Calculated properties

With r2SCAN, we obtain for an ordered alloy formed by replacing 1 out of every 8 Si atoms with As in silicon (space group Fd-3m) (Si7As (P-43m), uncharged cell, stretched in the [111] direction with all other strains free to relax) a true stress at 15% tensile strain of 13.8 GPa, a true stress at 17.5% tensile strain of 14.5 GPa, a true stress at 20% tensile strain of 14.9 GPa, a true stress at 22.5% tensile strain of 14.9 GPa and a true stress at 25% tensile strain of 14.5 GPa.